{"compound": "Sc5Tl3", "space_group": "I4/mcm", "method": "r2SCAN, from the Fermi surface", "mean free-carrier plasma frequency ωpl [eV]": 1.71}